Calculated properties

Compound; Symmetry; Case; Method; Deformation enthalpy at 1% elongation [meV per atom]; Deformation enthalpy at 2.5% elongation [meV per atom]; Deformation enthalpy at 5% elongation [meV per atom]; Deformation enthalpy at 7.5% elongation [meV per atom]; Deformation enthalpy at 10% elongation [meV per atom]; Deformation enthalpy at 12.5% elongation [meV per atom]
WSi2; #139; C11b-type, [100] tensile test with a constant 2 GPa hydrostatic tensile preload, lateral and shear stresses relaxed, stress and strain zeroed at the preload; DFT (r2SCAN); 1.7; 10.3; 39.1; 83.4; 140.8; 209.3